[r²SCAN+rVV10, harmonic] tetragonal In₄GeSb₂Te in I4̄2m, no. 121: r2SCAN frequency of the softest cell-doubling mode (imaginary shown as negative) = 29 cm^-1, max. phonon frequency at q = 0 (r2SCAN, without NAC) = 232 cm^-1, min ω_opt(Γ) (r2SCAN, < 0 if imaginary) = 38 cm^-1, mean phonon wavenumber at the r²SCAN level = 120 cm^-1, r2SCAN zero-point vibrational energy = 22.3 meV/atom, ratio of the frequencies just above and just below the lowest phonon gap in r2SCAN (1 for a gapless spectrum) = 1.16
[r²SCAN+rVV10, harmonic] rhombohedral Sb₄As₃ in R3̄m, no. 166: r2SCAN frequency of the softest cell-doubling mode (imaginary shown as negative) = 14 cm^-1, max. phonon frequency at q = 0 (r2SCAN, without NAC) = 212 cm^-1, min ω_opt(Γ) (r2SCAN, < 0 if imaginary) = 27 cm^-1, mean phonon wavenumber at the r²SCAN level = 121 cm^-1, r2SCAN zero-point vibrational energy = 22.5 meV/atom, ratio of the frequencies just above and just below the lowest phonon gap in r2SCAN (1 for a gapless spectrum) = 1.26
[r²SCAN+rVV10, harmonic] orthorhombic Cs₂PtTe₂ in Immm, no. 71: r2SCAN frequency of the softest cell-doubling mode (imaginary shown as negative) = -11 cm^-1, max. phonon frequency at q = 0 (r2SCAN, without NAC) = 180 cm^-1, min ω_opt(Γ) (r2SCAN, < 0 if imaginary) = 33 cm^-1, highest lattice vibrational frequency from the r2SCAN meta-GGA = 184 cm^-1, frequency of the most unstable phonon mode from r2SCAN (negative, or 0 if all modes are stable) = -11 cm^-1
[r²SCAN+rVV10, harmonic] trigonal La₂PoI₂ in P3̄m1, no. 164: r2SCAN frequency of the softest cell-doubling mode (imaginary shown as negative) = 12 cm^-1, max. phonon frequency at q = 0 (r2SCAN, without NAC) = 146 cm^-1, min ω_opt(Γ) (r2SCAN, < 0 if imaginary) = 52 cm^-1, mean phonon wavenumber at the r²SCAN level = 83 cm^-1, r2SCAN zero-point vibrational energy = 15.5 meV/atom, ratio of the frequencies just above and just below the lowest phonon gap in r2SCAN (1 for a gapless spectrum) = 1.14
[r²SCAN+rVV10, harmonic] orthorhombic Y₅BiTe₄ in Immm, no. 71: r2SCAN frequency of the softest cell-doubling mode (imaginary shown as negative) = 20 cm^-1, max. phonon frequency at q = 0 (r2SCAN, without NAC) = 172 cm^-1, min ω_opt(Γ) (r2SCAN, < 0 if imaginary) = 36 cm^-1, mean phonon wavenumber at the r²SCAN level = 110 cm^-1, r2SCAN zero-point vibrational energy = 20.5 meV/atom, ratio of the frequencies just above and just below the lowest phonon gap in r2SCAN (1 for a gapless spectrum) = 1
[r²SCAN+rVV10, harmonic] cubic Zr₄Pt₂N in Fd3̄m, no. 227: r2SCAN frequency of the softest cell-doubling mode (imaginary shown as negative) = 17 cm^-1, max. phonon frequency at q = 0 (r2SCAN, without NAC) = 481 cm^-1, min ω_opt(Γ) (r2SCAN, < 0 if imaginary) = 47 cm^-1, mean phonon wavenumber at the r²SCAN level = 193 cm^-1, r2SCAN zero-point vibrational energy = 35.8 meV/atom, ratio of the upper to the lower edge of the first phononic band gap (r2SCAN with van der Waals correction, 1 if gapless) = 1.62
[r²SCAN+rVV10, harmonic] Y10Sn3Te3 in P-62m: r2SCAN frequency of the softest cell-doubling mode (imaginary shown as negative) = 44 cm^-1, max. phonon frequency at q = 0 (r2SCAN, without NAC) = 211 cm^-1, min ω_opt(Γ) (r2SCAN, < 0 if imaginary) = 72 cm^-1, mean phonon wavenumber at the r²SCAN level = 123 cm^-1, r2SCAN zero-point vibrational energy = 22.9 meV/atom, ratio of the frequencies just above and just below the lowest phonon gap in r2SCAN (1 for a gapless spectrum) = 1
[r²SCAN+rVV10, harmonic] tetragonal KGaTe₂ in I4̄2d, no. 122: r2SCAN frequency of the softest cell-doubling mode (imaginary shown as negative) = -25 cm^-1, max. phonon frequency at q = 0 (r2SCAN, without NAC) = 217 cm^-1, min ω_opt(Γ) (r2SCAN, < 0 if imaginary) = 35 cm^-1, highest lattice vibrational frequency from the r2SCAN meta-GGA = 237 cm^-1, frequency of the most unstable phonon mode from r2SCAN (negative, or 0 if all modes are stable) = -25 cm^-1
[r²SCAN+rVV10, harmonic] monoclinic CuSn₂Sb₃ in Cc, no. 9: r2SCAN frequency of the softest cell-doubling mode (imaginary shown as negative) = 29 cm^-1, max. phonon frequency at q = 0 (r2SCAN, without NAC) = 214 cm^-1, min ω_opt(Γ) (r2SCAN, < 0 if imaginary) = 34 cm^-1, mean phonon wavenumber at the r²SCAN level = 125 cm^-1, r2SCAN zero-point vibrational energy = 23.3 meV/atom, ratio of the frequencies just above and just below the lowest phonon gap in r2SCAN (1 for a gapless spectrum) = 1
[r²SCAN+rVV10, harmonic] cubic Zn₃BeTe₄ in P4̄3m, no. 215: r2SCAN frequency of the softest cell-doubling mode (imaginary shown as negative) = 46 cm^-1, max. phonon frequency at q = 0 (r2SCAN, without NAC) = 419 cm^-1, min ω_opt(Γ) (r2SCAN, < 0 if imaginary) = 58 cm^-1, mean phonon wavenumber at the r²SCAN level = 163 cm^-1, r2SCAN zero-point vibrational energy = 30.4 meV/atom, ratio of the frequencies just above and just below the lowest phonon gap in r2SCAN (1 for a gapless spectrum) = 1.12